Task: estimate the DFT (r2SCAN) result for Ag2ZnGeTe4 in I-4.
Answer: volumetric mass density 5.87 g/cm^3, E_compound − E_competing phases -11 meV/atom and cohesion energy 2.74 eV per atom

Task: estimate the DFT (r2SCAN) result for Ti4P3S in P-3m1.
Answer: atomic volume 15.3 A^3/atom